* Zr3Rh2In3 (P-62m): PET-OMAD-S (machine-learned potential) average volume per atom 19.5 Å³ per atom
* NiMgO2 (Pmmm): r²SCAN average volume per atom 9.1 Å³ per atom
* VLa2CaO6 (R-3): r²SCAN average volume per atom 13.3 Å³ per atom
* BaGeP (P-6m2): r2SCAN-L average volume per atom 27.2 Å³ per atom
* Cu2AgIr (Pmm2): GGA-PBEsol average volume per atom 13.5 Å³ per atom
* bulk Janus 3R-MoSSe, +1.5% (0001) biaxial strain: GFN1-xTB (tight binding) (remark: doubtful: it relaxed to a cell whose proportions differ from the given one's by over 8%) average volume per atom 19.3 Å³ per atom
* GeSnO (P3m1): rVV10 average volume per atom 20.0 Å³ per atom
* TiVC (P21/m): r²SCAN average volume per atom 11.9 Å³ per atom